r²SCAN+rVV10 with HSE06 band edges gives R-3 MgTiO3(01-12) on P31c Si3N4(10-10) a valence offset (film less substrate) of -2.19 eV and a conduction offset (film less substrate) of -3.07 eV.